Computed values

* InGaZnO₄ (amorphous), Zn atom (neighbours O at 1.92, 2.00 and 2.01 Å; H at 1.75 Å; nearest metal In at 2.96 Å; 1.75 Å from the defect) at interstitial H (charge -1; as H on metal; nearest metals Zn at 1.7 Å, In at 2.1 Å, Zn at 2.9 Å, Ga at 3.0 Å and In at 3.2 Å): r2SCAN meta-GGA (remark: not checked against measurements; a learned potential made the glass; usually not the lowest form at this charge; includes a lasting rearrangement of the glass; without the cell's charged background, about 0.2 eV higher per unit of positive charge; with the core hole its sign may differ) initial-state zinc 1s core-electron binding energy minus its mean value in the film without defects 0.58 eV, initial-state Zn 1s core-level binding energy shift relative to the same atom in the defect-free structure 0.33 eV